Simulation summary

Within r²SCAN, Sc2B3C (P6/mmm) is found to have a magnetic moment of 0.0 μB/atom.

Within HSE, RbNbO3 (P4mm) is found to have a magnetic moment of 0.0 μB/atom.

KYPt4 (P6/mmm) was studied in r²SCAN, where its magnetic moment equals 0.0 μB/atom.

Co10Ni2BP11 (Pm) was studied in GGA-PBEsol, where its magnetic moment equals 0.0 μB/atom.

Mn2TiSi4O12 (P-1) was studied in r²SCAN+U+rVV10, where its magnetic moment equals 0.0 μB/atom.

Within r²SCAN, YCoC (P42/mmc) is found to have a magnetic moment of 0.0 μB/atom.

Ni21OsO22 (P-1) was studied in r²SCAN+U, where its magnetic moment equals 0.0 μB/atom.

Within r²SCAN, TiCu5In2 (P4/mmm) is found to have a magnetic moment of 0.0 μB/atom.

Within r²SCAN, Ti2PN (P63/mmc) is found to have a magnetic moment of 0.0 μB/atom.

Ti11IrO24 (Pmmm) was studied in r²SCAN+U, where its magnetic moment equals 0.0 μB/atom.

Within r²SCAN, VMoC (P21/c) is found to have a magnetic moment of 0.0 μB/atom.

CsLuSc2Zr2N6 (P-3m1) was studied in r²SCAN, where its magnetic moment equals 0.0 μB/atom.

Within r²SCAN, Zr8Pb3C7 (P-3m1) is found to have a magnetic moment of 0.0 μB/atom.

Within r²SCAN, BiZr8Te15 (Cm) is found to have a magnetic moment of 0.0 μB/atom.

Within r²SCAN, Be2SiO4 (P-1) is found to have a magnetic moment of 0.0 μB/atom.

Within r²SCAN, Hg3Zn2Be5Te10 (I-4) is found to have a magnetic moment of 0.0 μB/atom.

LiMgZnBeScSe5 (Pc) was studied in r²SCAN, where its magnetic moment equals 0.0 μB/atom.

Within r²SCAN+rVV10, CuTaO3 (R-3c) is found to have a magnetic moment of 0.0 μB/atom.

Cs2RbBi2Ta3O12 (P21/m) was studied in r²SCAN+rVV10, where its magnetic moment equals 0.0 μB/atom.

Ga19Sn5SbO40 (Cm) was studied in r²SCANh, where its magnetic moment equals 0.0 μB/atom.

Within r²SCAN, Pd5Tl3 (Pmma) is found to have a magnetic moment of 0.0 μB/atom.

ScZr8O9 (P-6) was studied in r²SCAN, where its magnetic moment equals 0.0 μB/atom.

Within r²SCAN, Li2HgSiO4 (Pc) is found to have a magnetic moment of 0.0 μB/atom.

Within r²SCAN, Ti2Mo2SnC3 (P63/mmc) is found to have a magnetic moment of 0.0 μB/atom.

Within r²SCAN+rVV10, Sc2CuAl (Fm-3m) is found to have a magnetic moment of 0.0 μB/atom.

Within r²SCAN, MgNi2Sn (Fm-3m) is found to have a magnetic moment of 0.0 μB/atom.

ZrFe4Al8 (I4/mmm) was studied in r²SCAN, where its magnetic moment equals 0.5 μB/atom.

Ag2MoO4 (Fd-3m) was studied in r²SCAN+U, where its magnetic moment equals 0.0 μB/atom.

Within r²SCAN, Zr2TiNi2 (Pnnm) is found to have a magnetic moment of 0.0 μB/atom.

RhTaO4 (P-421m) was studied in r²SCAN, where its magnetic moment equals 0.0 μB/atom.

HfZrMnFeSi2 (Pmc21) was studied in r²SCAN (remark: the magnetic order is undecided), where its magnetic moment equals 0.8 μB/atom.

Ta48Ge15Sb (P1) was studied in r²SCAN, where its magnetic moment equals 0.0 μB/atom.